| Crystal | Space group | expt. | Theory | E$_f$ [eV atom⁻¹] |
|---|---|---|---|---|
| tetragonal Sr$_2$Au$_3$ZnSn$_4$ | No. 115 | - | r2SCAN | -0.6 |
| orthorhombic Sr$_2$ZnF$_6$ | No. 64 | - | r2SCAN | -3.7 |
| orthorhombic CaLaGaGe | No. 38 | - | r2SCAN | -0.8 |
| triclinic Nb$_5$O$_9$ | No. 2 | - | r2SCAN | -2.6 |
| tetragonal Y$_2$MgFeC | No. 123 | - | r2SCAN | -0.2 |
| monoclinic CaAsO$_2$Br | No. 11 | - | r2SCAN | -2.0 |
| orthorhombic Ca$_2$Pb | No. 62 | formation enthalpy -209.2 kJ/mol (orthorhombic, 298 K) | r2SCAN | -0.7 |
| orthorhombic Sr$_2$RhIrGa$_4$ | No. 38 | - | r2SCAN | -0.6 |
| Li3YSc2Se6 | C2/m | - | r2SCAN | -1.9 |
| SrAu10Ga2 | Fmmm | - | r2SCAN | -0.3 |
| rhombohedral Ce$_2$PH$_4$ | No. 166 | - | r2SCAN | -0.9 |
| tetragonal HfTi$_4$Cu | No. 123 | - | r2SCAN | 0.0 |
| orthorhombic BaCuV$_2$O$_7$ | No. 62 | - | r2SCAN | -2.5 |
| orthorhombic CsYbGaS$_3$ | No. 63 | - | r2SCAN+rVV10 | -1.6 |
| NaLiUCl6 | P-31c | - | r2SCAN+U | -2.1 |
| tetragonal SrPbCdCl$_6$ | No. 102 | - | r2SCAN+rVV10 | -1.9 |
| triclinic Nb$_2$F$_{13}$ | No. 2 | - | r2SCAN+rVV10 | -2.6 |
| monoclinic Na$_3$Sm$_2$DySe$_6$ | No. 12 | - | r2SCAN+rVV10 | -2.0 |
| tetragonal Ti$_3$Mo$_2$ | No. 139 | - | r2SCAN | 0.0 |
| LaNi3As2 | C2/m | - | r2SCAN | -0.7 |
| monoclinic AmGe(PO$_4$)$_2$ | No. 12 | - | r2SCAN | -2.4 |
| monoclinic In$_3$PuBr$_6$ | No. 14 | - | r2SCAN+U | -1.2 |
| C36H20N10O10Pb2 | P-1 | - | r2SCAN+rVV10 | -0.2 |
| monoclinic Ba$_2$Au$_6$GeSi | No. 12 | - | r2SCAN | -0.5 |
| tetragonal PaOsPO | No. 129 | - | r2SCAN | -2.0 |
| vacancy-ordered double perovskite Cs2PdI6 | - | - | r2SCAN+rVV10 | -0.9 |
| Cs2Pb2(CO3)3 | I213 | - | r2SCAN | -1.7 |
| orthorhombic Ni$_3$V$_2$Se$_8$ | No. 55 | - | r2SCAN | -0.6 |
| Ba2Ti6O11N2 | Cm | - | r2SCAN | -3.1 |
| tetragonal Eu$_2$H$_2$IBr | No. 99 | - | r2SCAN+rVV10 | -1.5 |
| hexagonal ZrRu$_6$P$_4$ | No. 187 | - | r2SCAN | -0.8 |
| Tl(NO3)2 | P1 | - | r2SCAN | -0.4 |